Computed values

With HSE06 on r2SCAN geometries, we obtain for an In atom (neighbours O at 2.06, 2.10, 2.14, 2.18 and 2.28 Å; nearest metal Ga at 3.06 Å; 3.8 Å from the defect) at an O vacancy holding one H (charge 0; as H on metal; the missing O was bonded to 4 In; nearest metals In at 2.0 Å, In at 2.3 Å, In at 2.4 Å, Ga at 3.4 Å and Ga at 3.6 Å) in amorphous In-Ga-O with In:Ga = 1:2 (remark: a learned potential made the glass; it may ionize in a larger cell; this form is never the stable one in HSE06) a s-like net spin within the atom's PAW radius of 0.013 electrons, a p-projected spin density integrated over the atomic PAW sphere of 0.001 electrons and a local d spin magnetization in the PAW sphere of 0.001 electrons. With LAK on r2SCAN geometries, we obtain for an O atom (bonded to 3 In; 3.26 Å from the defect) at an O vacancy holding one H (charge +1; as H on metal; the missing O was bonded to 1 In, 1 Ga and 1 Zn; nearest metals Ga at 1.8 Å, Zn at 2.0 Å, In at 2.2 Å, In at 3.3 Å and In at 3.7 Å) in a-In–Ga–Zn–O with cation ratio In:Ga:Zn = 10:1:1 (remark: such values missed their lab check; a learned potential made the glass; the structure isn't a minimum in HSE06) a ¹⁷O NMR quadrupolar coupling parameter C_Q of 2.14 MHz. With LAK on r2SCAN geometries, we obtain for an O atom (neighbours Zn at 1.92 Å (which has 4 O), Zn at 1.93 Å (4 O), In at 2.08 Å (5 O); 2.77 Å from the defect) at an O vacancy holding one H (charge -1; as H on metal; the missing O was bonded to 3 In and 1 Zn; nearest metals In at 2.0 Å, In at 2.1 Å, Zn at 2.4 Å, Zn at 3.2 Å and Zn at 3.2 Å) in a-In–Ga–Zn–O with cation ratio In:Ga:Zn = 2:1:3 (remark: such values missed their lab check; a learned potential made the glass; it may ionize in a larger cell; metals trap two of the electrons, and in HSE06 such forms are almost never as stable as charge +1; includes a lasting rearrangement of the glass) a ¹⁷O NMR quadrupolar coupling parameter C_Q of 3.58 MHz and an EFG asymmetry parameter η of 0.79. With PBEsol ΔSCF on r2SCAN geometries, we obtain for Se on S's site in 2H-MoS2 (space group P63/mmc) (2H polytype, at the measured lattice, charge 0, atom: S with 3 Mo at 2.40 Å, 3.4 Å from the defect) (remark: such values missed their lab check, which had only other elements) a ΔBE(S 2p) vs. defect-free bulk of 0.03 eV. With ωB97M-V//ωB97X-D3(BJ), we obtain for gaseous CHFClI (name: chlorofluoroiodomethane) an I 5p character of the added electron's orbital in the dissociated anion of 96 % and a root-mean-square radius of the orbital occupied by the excess electron in the dissociated anion of 1.7 Å. With DFT (PBEsol), we obtain for diffusion of P within the plane of the Σ3 (112)/[1-10] symmetric tilt GB of FCC Rh (remark: the same calculation in r2SCAN missed its lab check) a migration energy of the P–vacancy pair on Rh sites along [1-10] of 0.75 eV, a migration energy of the P–vacancy pair on Rh sites along [11-1] of 1.01 eV, a migration energy of the P interstitial or interstitialcy along [1-10] of 1.27 eV and a migration energy of the P interstitial or interstitialcy along [11-1] of 3.18 eV. Calculations on the reaction Si-O + H2 → Si-H + H-O of one molecule with one Si-O bond in a-Si4O5N2 (a single typical 1.62 Å bond between the attacked Si (bound to 3 O, 1 N) and the leaving O (bound to 2 Si, bond angle 124°)) with r2SCAN+rVV10 (remark: not checked against measurements; a learned potential made the glass) yield an energy of the molecular precursor state relative to the gas-phase molecule plus the empty glass of -0.06 eV. Calculations on the reaction N2H4 → NHNH2* + H* (dissociative adsorption) on GaAs(110) surface without adsorbates (surface supercell of 1.35 nm²) with ωB97M-V//r2SCAN+rVV10 (remark: r2SCAN+rVV10 missed its lab check on barriers) yield an activation barrier from the adsorbed state of 2.07 eV, an apparent activation energy (TS relative to the separated reactants) of 0.66 eV and a reverse activation barrier Ea(rev) of 1.17 eV. Calculations on an F atom (bonded to Ti of the surface) of the adsorbed product of the step WF6 → WF5* + F* on clean (100)-oriented TiN surface (0.86 nm⁻² coverage) with RPBE ΔSCF on r2SCAN+rVV10 geometries (remark: not checked against measurements; the program warned about the relaxation's electronic state; the product may have lower forms) yield a F 1s BE shift (after adding the work function of the surface without adsorbates, reference: F attached to W in WF6 vapor) of -6.65 eV. Calculations on the first transition state in the aqueous cleavage of the Sn-O bond of Sn(OH)3-OIn(OH)2(H2O) (a cluster model of an oxide of In, Ga, Zn or Sn, such as IGZO or ITO) by HF2⁻ (3 further explicit waters, etchant at 1 mol/L, a path on which the metal first binds the new group; at this point: Sn-F forms) with B3LYP-D4/C-PCM yield a Sn–O distance to the leaving group of 2.143 Å, an absolute value of the imaginary frequency of 101 1/cm, an incipient Sn–F bond length of 2.931 Å and a forming bond–leaving group bond angle of 95 °. Calculations on ZnSe:I (F-43m, N_I = 6.9×10²⁰ cm⁻³, 3.12% of Se sites) (neutral dopants in a periodic supercell, undoped r2SCAN lattice parameters, without SOC) with DFT (r2SCAN) (remark: not checked against measurements) yield a number of conduction electrons per impurity atom of 1. Calculations on a Ta-on-Hf substitution next to a La-on-Hf substitution in o-hafnium oxide (space group No. 29) (charge -1, spin 1/2, about C1 symmetry, nucleus: Ta with 7 O at 1.94 to 2.26 Å, part of the defect and with the most spin) with PBEsol on HSE06 geometries (remark: transition-metal guests' couplings missed their lab check; much of the isotropic part may be the PAW potential's error; the PAW potential made test molecules' isotropic parts too large; the electron may be partly the host's own; the orbital term is left out, and may be large; the isotropic part lacks core polarization) yield a ¹⁸¹Ta isotropic hyperfine constant a of -250 MHz.